Calculated properties

formula; system; theory; result
4H-SiC; C-Ga pair (CSi–GaSi), 4H polytype, charge 0, spin 1/2, on the hexagonal site of Si and the quasi-cubic site of Si, about Cs symmetry; r2SCAN on HSE06 geometries; "total spin population on the C atoms 0.92 electrons; total spin population on the Ga atoms 0.04 electrons; total spin population on the Si atoms 0.03 electrons"
cubic diamond (C); S-H pair (S_C–H_i), charge 0, spin 1/2, about Cs symmetry; hybrid DFT (HSE06); "total spin population on the C atoms 0.67 electrons; total spin population on the H atoms 0.02 electrons; total spin population on the S atoms 0.32 electrons"